We ran r2SCAN+rVV10 on a free-standing (-101) film of 8 cation layers cut from monoclinic (P21/c) HfO2 (with 1 H2O taken up on each face per 35 Å² cell) (remark: not checked against measurements) and found that its σ_surf along the 5.18 Å cell vector (tension-positive convention) is 0.35 N/m, its surface stress f⊥ (perpendicular to the 5.18 Å cell edge, positive for tension) is 2.21 N/m and its absolute shear surface stress along the 5.18 Å lattice vector is 0.01 N/m.

We ran r2SCAN+rVV10 on a vacuum-separated ZrO2 (110) slab containing 4 cation planes and constructed from the nonpolar orthorhombic structure (space group Pbcn) (indexed on a 5.0 × 5.6 × 5.2 Å cell, with 3 H2O taken up on each face per 39 Å² cell) (remark: not checked against measurements; the Pbcn crystal isn't quite a minimum; it may have no barrier to the lower form; only metastable) and found that its σ_surf along the 5.18 Å cell vector (tension-positive convention) is 3.06 N/m, its surface stress f⊥ (perpendicular to the 5.18 Å cell edge, positive for tension) is 3.98 N/m and its absolute shear surface stress along the 5.18 Å lattice vector is 2.26 N/m.